First-principles data

According to PBE, Pt5InAs (space group P4/mmm) has an energy of formation of -0.33 eV/atom. According to MACE-MPA-0 (machine-learned potential), ordered Hg0.25Zn0.75S0.5Se0.5 (space group Cm) has an energy of formation of -0.59 eV/atom.